First-principles data

crystal; functional; remark; reaction threshold energy from thermochemistry at 0 K [eV]
gas-phase ion-pair formation e⁻ + VO(OiPr)3 → V(OiPr)3⁺ + O⁻ + e⁻; r2SCAN-D4//ωB97X-D3(BJ); not checked against measurements; 11.21
gas-phase dissociative ionization e⁻ + GeMe(OMe)2 → Ge(OMe)2 + CH3⁺ + 2 e⁻; ωB97M-V//ωB97X-D3(BJ); not checked against measurements; 10.66
gas-phase dissociative ionization e⁻ + BMe2(OtBu) → BMe2⁺ + OtBu + 2 e⁻; r2SCAN-D4//ωB97X-D3(BJ); not checked against measurements; 11.52
the gas-phase dissociative electron attachment e⁻ + SnF3Br → SnF3⁻ + Br; r2SCAN-D4//ωB97X-D3(BJ); not checked against measurements; -0.96
the gas-phase dissociative electron attachment e⁻ + RhH2Cl → RhH2 + Cl⁻; r2SCAN-D4//ωB97X-D3(BJ); "not checked against measurements; a species has a lower, rearranged form"; -0.29
NH2⁺ + RuCl2 + 2e⁻ fragmentation channel of gas-phase RuCl2(NH2) under electron impact; B2GP-PLYP-D3(BJ)//ωB97X-D3(BJ); not checked against measurements; 13.39
the gas-phase dissociative electron attachment e⁻ + SiMe(NH2)2 → Si(NH2)2 + CH3⁻; PBE0-D3(BJ)//ωB97X-D3(BJ); not checked against measurements; 1.84
gas-phase ion-pair dissociation e⁻ + SF5Br → SF5⁺ + Br⁻ + e⁻; PBE0-D3(BJ)//ωB97X-D3(BJ); not checked against measurements; 8.28
gas-phase dissociative electron attachment e⁻ + Si(nPr)Cl → Si(nPr) + Cl⁻; PBE0-D3(BJ)//ωB97X-D3(BJ); not checked against measurements; 0.96
NH2⁺ + ZnF + 2e⁻ fragmentation channel of gas-phase ZnF(NH2) under electron impact; B2GP-PLYP-D3(BJ)//ωB97X-D3(BJ); not checked against measurements; 14.55
gas-phase dissociative electron attachment e⁻ + HfCpCl → HfCp⁻ + Cl; CCSD(T)//ωB97X-D3(BJ); "not checked against measurements; a ground state's spin is unsure; spin-contaminated"; 4.93
gas-phase dissociative ionization e⁻ + AlMe2(nPr) → AlMe2⁺ + nPr + 2 e⁻; CCSD(T)//ωB97X-D3(BJ); not checked against measurements; 9.52
gas-phase dissociative ionization e⁻ + Hf(NEt2)3 → Hf(NEt2)2⁺ (rearranged) + NEt2 + 2 e⁻; r2SCAN-D4//ωB97X-D3(BJ); not checked against measurements; 8.84
gas-phase ion-pair formation e⁻ + YCl2(NEtMe) → YCl(NEtMe)⁺ (rearranged) + Cl⁻ + e⁻; PBE0-D3(BJ)//ωB97X-D3(BJ); not checked against measurements; 7.34
gas-phase dissociative electron attachment e⁻ + SeCl(OMe) → SeCl⁻ + OCH3; CCSD(T)//ωB97X-D3(BJ); not checked against measurements; -0.04
ionizing electron–GeCl2(CO) collision in the gas phase that yields the GeCl2 cation, a neutral CO fragment and 2 free electrons; r2SCAN-D4//ωB97X-D3(BJ); not checked against measurements; 10.13